* C2H20CuLi2N6O22P6 (space group P-1), (100) surface, ending in H2O over O: r2SCAN+rVV10 change in distance of the outermost O atoms from the slab midplane on relaxation -0.01 Å
* C14 Laves phase Fe₂Ta (101̄1), terminated by half a plane of Fe, with 2 Fe beneath: r2SCAN change in distance of the outermost Fe atoms from the slab midplane on relaxation -0.25 Å
* BaPb2(CO3)2F2 (space group R-3m), (10-11) surface, ending in Pb over O (out of 3 O), F, C, 2 O (out of 3 O) and Ba: r2SCAN+rVV10 change in distance of the outermost Pb atoms from the slab midplane on relaxation -0.27 Å
* ferruccite (sodium fluoroborate) (space group Cmcm, no. 63), (010) surface, terminated by 2 F, with NaB beneath: r2SCAN change in distance of the outermost F atoms from the slab midplane on relaxation -0.03 Å
* Pd₂Si₂Yb (001) (space group I4/mmm, no. 139), terminated by half a plane of Yb, with Si beneath: r2SCAN change in distance of the outermost Yb atoms from the slab midplane on relaxation -0.28 Å
* N₅Sc₄Ti (101) (space group I4/mmm, no. 139), terminated by half a plane of N, with Sc, N, Sc, N and Ti beneath: r2SCAN change in distance of the outermost N atoms from the slab midplane on relaxation -0.25 Å
* Hg2SeS (space group I-42d), (001) surface, ending in half a plane of Hg over SeS: r2SCAN+rVV10 change in distance of the outermost Hg atoms from the slab midplane on relaxation -1.26 Å
* YRhSn (space group P-62m), (10-10) surface, ending in half a plane of YRhSn over Sn: r2SCAN change in distance of the outermost Y atoms from the slab midplane on relaxation -0.33 Å, change in distance of the outermost Sn atoms from the slab midplane on relaxation 0.04 Å, change in distance of the outermost Rh atoms from the slab midplane on relaxation -0.27 Å
* Ba2DyNbO6 (space group Fm-3m), (111) surface, ending in half a plane of Dy over BaO3: r2SCAN change in distance of the outermost Dy atoms from the slab midplane on relaxation -0.17 Å
* alpha-BaO₈P₂Zr (100) (space group C2/m, no. 12), O-terminated, with O and P beneath: r2SCAN change in distance of the outermost O atoms from the slab midplane on relaxation 0.26 Å
* Ba₅O₁₀Ru₂ (0001) (space group P6₃/mmc, no. 194), terminated by half a plane of O, with Ba beneath: r2SCAN change in distance of the outermost O atoms from the slab midplane on relaxation -0.10 Å
* O₄TaV (101̄) (space group P2₁/c, no. 14), terminated by 2 O, with TaV beneath: r2SCAN+U change in distance of the outermost O atoms from the slab midplane on relaxation 0.07 Å
* Ag₂S₄SrTi (001) (space group I222, no. 23), Ag-terminated, with 2 S beneath: r2SCAN change in distance of the outermost Ag atoms from the slab midplane on relaxation -0.20 Å
* SrRuO3 (space group P21/m), (100) surface, ending in O over Sr: r2SCAN change in distance of the outermost O atoms from the slab midplane on relaxation -0.04 Å
* hexagonal lithium peroxide (101̄2), O-terminated, with Li beneath: r2SCAN change in distance of the outermost O atoms from the slab midplane on relaxation -0.17 Å
* CuAl2AsSe2 (space group I-4m2), (001) surface, ending in half a plane of Cu over Se: r2SCAN change in distance of the outermost Cu atoms from the slab midplane on relaxation -1.22 Å